monoclinic Cd$_{3}$ZnSSe$_{3}$ (Cm), (0 1 0) face, film 6.2 angstroms in thickness
functional: DFT (PBEsol)
E$_{surf}$: 0.3 J/m^2

trigonal Mg$_{3}$P$_{2}$ (P$\bar{3}$m1), (10$\bar{1}$1) face, film 12.5 angstroms in thickness
functional: DFT (PBE)
remark: doubtful: it includes the strain energy of another functional's geometry
E$_{surf}$: 0.9 J/m^2

orthorhombic PtNiZn$_{2}$ (Pmmm), (1 1 0) face, film 10.7 angstroms in thickness
functional: optB88-vdW
remark: doubtful: it includes the strain energy of another functional's geometry
E$_{surf}$: 1.4 J/m^2

orthorhombic GaAl (Aem2), (1 0 0) face, film 18.3 angstroms in thickness
functional: r²SCAN+D3(BJ)
remark: doubtful: it includes the strain energy of another functional's geometry
E$_{surf}$: 1.0 J/m^2

CuPt-ordered InGaP2 (R3m), (11-20) surface, 4.1 Å film
functional: DFT (PBEsol)
remark: doubtful: it includes the strain energy of another functional's geometry
E$_{surf}$: 0.6 J/m^2

tetragonal Ta$_{4}$C$_{5}$ (I4/m), (0 0 1) face, film 4.4 angstroms in thickness
functional: SevenNet-0 (machine-learned potential)
E$_{surf}$: 1.7 J/m^2

Ti2NbN3 (I4/mmm), (001) surface, 12.8 Å film
functional: DFT-LDA
E$_{surf}$: 1.8 J/m^2

3R-CuInO$_{2}$, (10$\bar{1}$0) face, film 6.8 angstroms in thickness
functional: r2SCAN meta-GGA
remark: doubtful: it includes the strain energy of another functional's geometry
E$_{surf}$: 1.5 J/m^2

ZrO2 (Pca21), (100) surface, 13.3 Å film
functional: r2SCAN meta-GGA
remark: doubtful: it includes the strain energy of another functional's geometry
E$_{surf}$: 1.5 J/m^2
expt.: ZrO2 (monoclinic, P21/c): mean surface energy = 2.9 J/m² (surface enthalpy, hydrated surface, averaged over facets, calorimetry on nanoparticles)

HfZrN2 (P-6m2), (11-20) surface, 7.9 Å film
functional: DFT (PBE)
remark: doubtful: it includes the strain energy of another functional's geometry
E$_{surf}$: 2.5 J/m^2

fcc Ir, (1 1 0) face, film 8.2 angstroms in thickness
functional: PET-MAD-S 1.6 (machine-learned potential)
E$_{surf}$: 2.9 J/m^2

MnP-type PtSi, (1 0 0) face, film 5.6 angstroms in thickness
functional: DFT (PBEsol)
E$_{surf}$: 1.7 J/m^2